WC predicts that the (010) face of Ca1 Ni2 P4 (space group Fddd) (t_film = 11.5 Å) (remark: doubtful: it includes the strain energy of another functional's geometry) has an E_surf of 1.24 J/m².
r2SCAN+SOC predicts that the (11-20) face of In1 N1 Zr2 (space group R-3m) (t_film = 9.8 Å) (remark: doubtful: it includes the strain energy of another functional's geometry) has an E_surf of 1.64 J/m².
PET-OMat-S (machine-learned potential) predicts that the (10-10) face of Co1 In8 (space group P-62m) (t_film = 20.2 Å) has an E_surf of 0.33 J/m².
PBEsol predicts that the (100) face of Mn4 P2 Sc1 (space group P4_2/mnm) (t_film = 13.5 Å) (remark: doubtful) has an E_surf of 2.84 J/m².
HSE06 predicts that the (001) face of K1 Na1 O2 Zn1 (space group C2/c) (t_film = 6.7 Å) has an E_surf of 0.51 J/m².
SG4 predicts that the (001) face of In2 O5 Sn1 (space group Cmcm) (t_film = 10.5 Å) (remark: doubtful: it includes the strain energy of another functional's geometry) has an E_surf of 1.06 J/m².
PBEsol gives the (11-20) surface of GeHfO3 (space group R3m) (8.6 Å film) an E_surf of 0.86 J/m².
rMS-RPBEl predicts that the (100) face of Co1 Ni2 Pd1 (space group I-4m2) (t_film = 8.9 Å) (remark: doubtful: it includes the strain energy of another functional's geometry) has an E_surf of 2.04 J/m².